With ωB97M-V//r2SCAN+rVV10, we obtain for the ligand transfer O* + BBr3 → O-BBr2* + Br*, which hands Br to a top Zr atom (originally bonded to 6 O) on m-ZrO$_{2}$($\bar{1}$11), clean surface (1.33 nm² cell) (remark: not checked against measurements; a higher saddle may lie on the way; the ligand ends on another atom; the saddle covers only a later part of the step; the saddle covers only part of the step) a reverse barrier of 0.29 eV.

Calculations on an O atom (bonded to 3 In and 1 Zn; 3.43 Å from the defect) at an O vacancy holding two H (charge 0; as two H on metals; the missing O was bonded to 3 In; nearest metals In at 1.8 Å, In at 2.2 Å, In at 2.3 Å, In at 3.1 Å and In at 3.3 Å) in amorphous indium-zinc oxide (5:1 In:Zn) with r²SCAN (remark: not checked against measurements; a learned potential made the glass; includes a lasting rearrangement of the glass; with the core hole its sign may differ) yield an initial-state O 1s binding-energy shift (relative to its element's mean in the defect-free film) of 0.00 eV and an initial-state O 1s binding-energy shift (relative to the same atom without the defect) of 0.20 eV.

With RPBE//r2SCAN+rVV10, we obtain for the ligand transfer O* + TaF5 → O-TaF4* + F*, which hands F to a top Si atom (originally bonded to 4 O) on amorphous SiO$_{2}$ containing 1.4 free OH per nm² (1.45 nm² cell) (remark: not checked against measurements; a higher saddle may lie on the way; a lower path may exist; one patch of a glass that a learned potential made; other bonds change too; the barrier may be largely the molecule's release from another site; the site is in a strained three-membered ring; the surface is metastable, as it has a lower form) a reverse barrier of 2.17 eV.

Calculations on a complex of a substitutional scandium impurity at the hafnium site and a substitutional silicon impurity at the hafnium site in ordered Hf$_{0.5}$Zr$_{0.5}$O$_{2}$ (Pc) (polar orthorhombic phase, Hf and Zr in alternate (001) planes, charge 0, spin 1/2, about C1 symmetry, nucleus: Zr with 7 O at 2.04 to 2.34 Å, 3.53 Å from the atom with the most spin) with DD-PBE0 on HSE06 geometries (remark: a lower, rearranged state exists) yield a quadrupole coupling eQVzz/h of ⁹¹Zr of -33.6 MHz and a net spin on the atom (in its Voronoi cell) of -0.002 electrons.

Calculations on an O atom (neighbours Zn at 2.08 Å (which has 4 O), In at 2.11 Å (4 O), In at 2.11 Å (5 O), In at 2.35 Å (6 O); 1.98 Å from the defect) at an O vacancy (charge +2; the missing O was bonded to 2 In and 2 Zn; nearest metals Zn at 2.1 Å, In at 2.3 Å, In at 2.3 Å, Zn at 2.4 Å and Zn at 3.5 Å) in amorphous In-Ga-Zn-O (In:Ga:Zn = 2:1:3) with HSE06 on r2SCAN geometries (remark: such values missed their lab check; a learned potential made the glass) yield a quadrupole coupling C_Q of ¹⁷O of 2.37 MHz and a field-gradient asymmetry η of 0.74.

Calculations on a complex of a substitutional aluminum impurity at the magnesium site and a substitutional scandium impurity at the magnesium site in rock-salt MgO (charge +1, spin 1/2, about C2v symmetry, nucleus: O with 6 Mg at 2.08 to 2.13 Å, 3.62 Å from the atom with the most spin, mean of 4 alike) with PBEsol on HSE06 geometries yield an isotropic ¹⁷O hyperfine coupling a of -24.1 MHz, an axial ¹⁷O hyperfine coupling b (A∥ = a + 2b) of -0.23 MHz, a quadrupole coupling eQVzz/h of ¹⁷O of -0.35 MHz and a net spin on the atom (in its Voronoi cell) of 0.006 electrons.

With HSE, we obtain for chromium at an interstitial site in zinc-blende Si$_{0.5}$Ge$_{0.5}$ (F$\bar{4}$3m) (an ordered alloy, charge +1, spin 5/2, about Td symmetry, nucleus: Ge with 4 Si at 2.40 to 2.46 Å and 1 Cr at 2.82 Å, 2.82 Å from the atom with the most spin, mean of 6 alike) a net spin on the atom (in its Voronoi cell) of 0.047 electrons, a net s spin on the atom (in its PAW sphere) of 0.001 electrons, a net p spin on the atom (in its PAW sphere) of 0.010 electrons and a net d spin on the atom (in its PAW sphere) of 0.004 electrons.

Calculations on the band of the bend of OH bonded to Ga and W (mixed with the W-F stretch of F bonded to W; the lower in wavenumber of 2 such; one mode per cell) at the reacting site after the step O-H* + WF6 → O-WF5* + HF on amorphous InGaZnO$_{4}$ with 6.9 OH/nm² (1.2 nm² cell) with rev-vdW-DF2 (remark: not checked against measurements; one small patch, and a learned potential made the glass; the product may have lower forms) yield an infrared intensity (per cell, field normal to the surface) of 57 km/mol.

With rev-vdW-DF2, we obtain for an ordered monolayer of the carboxylic acid C8H8O2 (R-COOH → RCOO* + ½ H2, R = benzyl) on bare Rh(111) (4.02 molecules per nm², 2 per cell) (remark: this kind of calculation missed its lab check; such changes were mostly too negative) a change in work function on coating of -1.29 eV.

Calculations on the band of the antisymmetric deformation of CH3 bonded to Mo and Si (mixed with the umbrella of CH3 bonded to N; the higher in wavenumber of 2 such; 2 modes per cell) at the reacting site after the step SiMe3(NMe2) → SiMe3* + NMe2* on Mo(110) (clean) (1.1 nm² cell) with r2SCAN+rVV10 (remark: not checked against measurements; the product may have lower forms) yield an infrared intensity (per cell, field normal to the surface) of 0.3 km/mol.

Calculations on Mg on C's site next to interstitial H in C (Fd-3m) (charge 0, Cs symmetry, atom: the defect's H, with 1 C and 1 Mg as neighbours) with r²SCAN (remark: may depend on the cell's size and k-points) yield a single-atom (Einstein) wavenumber (stiffest axis, with all other atoms held) of 3591 cm-1, a single-atom (Einstein) wavenumber (middle axis, with all other atoms held) of 1175 cm-1 and a single-atom (Einstein) wavenumber (softest axis, with all other atoms held) of 1059 cm-1.

With r²SCAN, we obtain for P on N's site next to interstitial N in wurtzite GaN (P63mc) (charge -1, C1 symmetry, local vibrational mode: the 3rd highest of 3 found about its light atoms, shared by the defect's P and N, in a phonon gap) (remark: its lab check passed, but had no case like this) a harmonic wavenumber of 389 cm-1 and a harmonic wavenumber (¹⁵N in place of ¹⁴N at the defect's N) of 385 cm-1.